{"formula": "In3Se4Y", "sg": "R-3m", "xc": "r²SCAN+rVV10", "ΔHf [eV/atom]": -1.02}
{"formula": "C5H11Cl2N3", "sg": "P21", "xc": "r²SCAN+rVV10", "ΔHf [eV/atom]": -0.33}
{"formula": "P3ScSr3", "sg": "Pnma", "xc": "r²SCAN+rVV10", "ΔHf [eV/atom]": -1.42}
{"formula": "Tl3Ce3VSe8", "sg": "R-3m", "xc": "r²SCAN+rVV10", "ΔHf [eV/atom]": -1.37}
{"formula": "Ge3Ir6LaSi", "sg": "P-6m2", "xc": "r²SCAN", "ΔHf [eV/atom]": -0.67}
{"formula": "SrCa4Co2N4", "sg": "P4/ncc", "xc": "r²SCAN", "ΔHf [eV/atom]": -0.84}
{"formula": "BaSe6Sn2Zn", "sg": "C2/c", "xc": "r²SCAN+rVV10", "ΔHf [eV/atom]": -0.85}
{"formula": "Co3PdTi4", "sg": "R-3m", "xc": "r²SCAN", "ΔHf [eV/atom]": -0.38}
{"formula": "Cu8LaNi4", "sg": "I4/mmm", "xc": "r²SCAN", "ΔHf [eV/atom]": -0.07}
{"formula": "MnO4Rh", "sg": "I41md", "xc": "r²SCAN+U", "ΔHf [eV/atom]": -1.42}
{"formula": "AuHfPdTi", "sg": "P4mm", "xc": "r²SCAN", "ΔHf [eV/atom]": -0.57}
{"formula": "InLa2Ru", "sg": "Amm2", "xc": "r²SCAN", "ΔHf [eV/atom]": -0.43}
{"formula": "CuO6RuSr2", "sg": "I4/m", "xc": "r²SCAN+U", "ΔHf [eV/atom]": -1.96}
{"formula": "AuLaPtY", "sg": "Amm2", "xc": "r²SCAN", "ΔHf [eV/atom]": -1.09}
{"formula": "NpO6Sr2Y", "sg": "P21/c", "xc": "r²SCAN+U", "ΔHf [eV/atom]": -3.48}
{"formula": "F3O4SV", "sg": "Pbcn", "xc": "r²SCAN+rVV10", "ΔHf [eV/atom]": -2.04}